First-principles data

r2SCAN+rVV10 gives a surface O atom (bonded to 3 Al, and to C of the adsorbate; 0.2 Å above the adsorbate-free surface's top heavy atom) beside intact adsorbed acetic acid on bare α-Al2O3(1-102) (coverage 0.82 per nm²) (remark: at best metastable, as a reacted form is lower) a minimum O–Al bond length of 1.90 Å, a d_max(O–Al) of 2.15 Å and a distance from surface O to the bonded C atom of the adsorbate of 1.51 Å.